First-principles data

Within LAK on r2SCAN geometries, BP (F-43m) with Ge on 1.56% of the B sites (6.7×10²⁰ cm⁻³) (periodic array of neutral dopants, at the undoped r2SCAN lattice, no spin-orbit coupling) (remark: the same calculation in HSE06 missed its lab check) is found to have a computed carrier-induced bandgap shift at matched electron density (undoped host, uniform neutralising background) of -0.005 eV, a m*$_{e}$,opt of the undoped host at matched carrier density with jellium compensation of 0.378 m0 and a bare plasma energy of the jellium-doped host at the same electron density of 1.56 eV. InSb (F-43m) with Sn replacing 1.56% of the In atoms (2.3×10²⁰ cm⁻³) (periodically arranged neutral impurities, cell dimensions from r2SCAN+rVV10 for the undoped crystal, no spin-orbit interaction) was studied in TASK on r2SCAN geometries (remark: the same calculation in HSE06 missed its lab check), where its computed carrier-induced bandgap shift at matched electron density (undoped host, uniform neutralising background) equals -0.005 eV.